DFT results

We ran r2SCAN on interstitial H in amorphous InGaZnO4 (cooled at 270 K/ps) (remark: a learned potential made the glass; not checked against measurements; leaves out levels buried in the valence band; some of its traps are shallow in r2SCAN, and may ionise in a larger cell) and found that its standard deviation over sites of the filled Kohn-Sham defect level (charge -1, as a hydroxyl beside two trapped electrons) is 0.34 eV.

We ran r2SCAN+rVV10 on the band of the C-H stretch of CH2 bonded to C and N (the lower in wavenumber of 2 such; one mode per cell) at the reacting site after the step O-H* + O-Hf(NEtMe)3* → (O)2Hf(NEtMe)2* + HNEtMe (earlier: Hf(NEtMe)4 binds at O-H and loses NEtMe as HNEtMe) on amorphous SiO₂ slab bearing 4.1 OH per square nanometer of surface (1.5 nm² cell) (remark: such values missed their lab check in r2SCAN+rVV10; one small patch, and a learned potential made the glass; the product may have lower forms) and found that its harmonic wavenumber is 2954 cm-1, its anharmonic wavenumber (Morse estimate) is 2822 cm-1 and its harmonic wavenumber with D in place of H is 2155 cm-1.